mTASK gives the (11-20) face of Rb2KRhCl6 [P-3m1] (10.5 Å film) a CBM depth below vacuum of 3.59 eV. DFT-r2SCAN gives a neutral Te-on-I antisite in Cs4TeHI [I4mm] (35-atom cell) a mean outward NN displacement Δr around the defect of -0.085 Å and a largest displacement magnitude among host-lattice atoms of 0.196 Å. r²SCAN+D4 gives a gold-for-indium substitution in rh-In2O3 (3.57% Au) a total magnetic moment per cell of 2 Bohr magnetons and a maximum local spin moment of 0.890 Bohr magnetons. DFT (LDA) gives the (11-20) surface of PbMn2O6 [P-31m] (9.8 Å film) (remark: not the ground state) a N(E) within ~0.2 eV of E_F of 0.409 states/eV per atom, a DOS spin polarization near E_F of 18.52 % and a maximum local spin moment of 2.320 Bohr magnetons. DFT-HSE06 predicts that a magnesium-for-lead substitution (site 1 of 2) in Pb3O4 [Pbam] (1 in 12) has a computed largest gap near E_F of 1.308 eV and a computed energy separation between the highest filled and lowest empty states of 0.000 eV. Measurements on undoped Pb3O4 (red lead, P42/mbc) find a band gap of 2.25 eV. PET-OMat-S (machine-learned potential) gives a neutral Ga-on-Cu antisite in Pd6CuGa [P4/mmm] (32-atom cell, from the pure elements) a formation enthalpy of -1.49 eV. DFT (LDA) predicts that the (001) face of Hf2Zn3 [Cmcm] (4.2 Å film) has a N(E) within ~0.2 eV of E_F of 1.218 states/eV per atom. HISS gives the (100) face of Sc5SnBi4 [I4/m] (9.4 Å film) an electron work function of 4.55 eV. rVV10 predicts that a sheet of NbWS3Se [Pm] (2 layers) has a computed band-gap energy of 0.00 eV. optB86b-vdW predicts that a neutral gallium vacancy in AgGa2Al5 [C2/m] (32-atom cell) has a N(E) within ~0.4 eV of E_F of 0.368 states/eV per atom. DFT (LDA) gives a gold-for-iridium substitution in ZrIr2Zn [Fm-3m] (1 in 16) (remark: doubtful: it includes the strain energy of another functional's geometry) a ΔE_sub of 1.13 eV. DFT-r2SCAN predicts that Sc6Zn6Sn2Si [C2/m] has a reflectance at 589 nm of 50.13 %, an optical constant n at 589 nm of 3.114, an optical constant k at λ = 589 nm of 2.837, an optical constant n at 193 nm of 1.191 and an optical constant k at λ = 193 nm of 2.420. DFT-r2SCAN predicts that a nickel-for-gold substitution in TiAu2 [I4/mmm] (1 in 18) has a length of lattice vector a of 3.418 Å, a c-axis length of 8.530 Å, a mean dopant-site bond length (CN = 10) of 2.749 Å and a relative change in mean atomic volume of -1.548 %. DFT-HSE06 predicts that the (100) face of Cs2PtF4Cl2 [I4/mmm] (13.9 Å film) has a CBM depth below vacuum of 4.11 eV. DFT-r2SCAN gives a neutral germanium vacancy (10-fold site) in BaPd6Ge4 [P-6m2] (33-atom cell) a N(E) within ~0.4 eV of E_F of 0.401 states/eV per atom. PBEsol+DMFT gives GdNi2Al5 [C2/m] a long-time d-shell moment in the paramagnet (maximum over sites) of 0.028 Bohr magnetons, a largest instantaneous d-shell magnetic moment of 0.937 Bohr magnetons and a quasiparticle mass enhancement 1/Z of 1.056.